{"compound": "hydroxylated m-ZrO2(-111) (4.5 bridging OH nm⁻²)", "system": "etch step *Zr + *OH + HCl(g) + H2O(g) → *Zr-Cl + H2O(g) + H2O(g) (HCl turning OH into H2O, with H2O as the proton's relay), 1.33 nm^2 surface supercell", "method": "HSE06-D3(BJ)//r²SCAN+rVV10", "remark": "not checked against measurements; a better way to the gas may need less", "E_des of both gaseous products [eV]": 2.24}
{"compound": "hydroxylated monoclinic HfO2(-111), with 2.3 terminal OH and 2.3 bridging OH per nm²", "system": "etch step *Hf + *OH + HCl(g) + H2O(g) → *Hf-Cl + H2O(g) + H2O(g) (HCl turning OH into H2O, with H2O as the proton's relay), 1.31 nm² cell", "method": "rev-vdW-DF2//r²SCAN+rVV10", "remark": "not checked against measurements; a better way to the gas may need less", "E_des of both gaseous products [eV]": 2.34}
{"compound": "geminal-silanol-terminated α-quartz SiO2(0001) (9.7 OH nm⁻²)", "system": "etch step (*O)SiF3 + HCl(g) + H2O(g) → *OH + H2O(g) + SiClF3(g) (HCl breaking the last Si-O back bond, with H2O as the proton's relay; once the site has reacted with 1 HF), supercell cross-section 1.44 nm²", "method": "HSE06-D3(BJ)//r²SCAN+rVV10 with a CCSD(T) cluster correction", "remark": "not checked against measurements; a better way to the gas may need less", "energy required to desorb both gaseous products [eV]": 1.26}